| Crystal | Symmetry | System | Method | Remark | Result |
|---|---|---|---|---|---|
| CuNi3Al6 | Amm2 | - | r²SCAN | - | formation energy per atom -0.43 eV per atom |
| Cd2HgZnTe4 | Amm2 | boron incorporated on the zinc sublattice, on 1 of 4 sublattice sites | PBEsol | doubtful | substitution energy E_sub 3.02 eV |
| ScIrCoIn(110) surface | F-43m | 4.4 Å thin film | r2SCAN+rVV10 | - | calculated E_gap 0.00 eV |
| Fe4Pt(110) surface | I4/m | 4.6 Å thin film | r²SCAN | - | surface energy γ 2.66 J m⁻² |
| strontium orthosilicate(010) surface | Fddd | 10.2 Å thin film | vdW-DF-cx | doubtful: it includes the strain energy of another functional's geometry | surface energy γ 1.43 J m⁻² |
| As3S2 | C2/m | - | MS-B86bl | - | average DOS within approximately ±0.4 eV of the Fermi level 0.367 states/eV per atom |
| TaPt3Ni(001) surface | C2/c | 4.4 Å thin film | PBEsol | - | average DOS within approximately ±0.2 eV of the Fermi level 1.067 states/eV per atom |
| half-Heusler HfPtPb | F-43m | - | PBEsol | - | elastic stiffness c44 64.89 GPa; Hill-averaged Poisson ratio 0.317; longitudinal wave velocity of the polycrystalline aggregate 3.846 km s⁻¹; polycrystalline transverse sound velocity 1.993 km s⁻¹; Debye temperature derived from elastic moduli 237.6 K |
| TaNb2WSe8 | Pmm2 | - | HSE06+D3(BJ) | - | average DOS within approximately ±0.4 eV of the Fermi level 0.410 states/eV per atom |
| Sc3InAl2N6 | C2/m | neutral Sc vacancy (site 2 of 2), 36-atom cell | DD-RSH-CAM | - | calculated largest eigenvalue gap in the neighborhood of the Fermi level 1.413 eV; calculated energy separation between the highest filled and lowest empty states 0.000 eV; net spin magnetisation per cell 3 Bohr magnetons; highest spin moment of any atom 0.593 Bohr magnetons |
| Ti6Ni7(10-11) surface | R-3m | 8.1 Å thin film | r2SCAN+rVV10 | - | average DOS within approximately ±0.2 eV of the Fermi level 1.079 states/eV per atom; spin polarisation of the electronic states near the Fermi level 10.65 %; highest spin moment of any atom 0.921 Bohr magnetons |
| Ca3RhGa3Ge2(10-10) surface | P-62m | 17.8 Å thin film | PBEsol | - | vacuum work function 3.02 eV |
| TiV2NiSi2 | R-3m | (11-20) surface, 3.7 Å film | HSE06 | doubtful: it includes the strain energy of another functional's geometry | surface energy γ 1.44 J m⁻² |
| CsSiP2O7F | P2_1 | tin incorporated on the phosphorus sublattice (site 2 of 2), on 1 of 8 sublattice sites | HSE06 | - | calculated largest eigenvalue gap in the neighborhood of the Fermi level 3.748 eV; calculated energy separation between the highest filled and lowest empty states 1.893 eV; net spin magnetisation per cell 1 Bohr magnetons; highest spin moment of any atom 0.856 Bohr magnetons |
| Mn4Fe2PbSi | P-4m2 | - | PBEsol+DMFT | - | maximum PM-phase persistent d-shell moment 3.008 Bohr magnetons; largest unscreened (instantaneous) d-shell local moment 3.278 Bohr magnetons |
| LaCuCdAs2 | P3m1 | neutral antisite cadmium on the copper sublattice, supercell of 45 atoms | r²SCAN | - | average outward breathing displacement of the defect's nearest neighbours 0.111 Å; maximum atomic displacement in the host lattice 0.131 Å |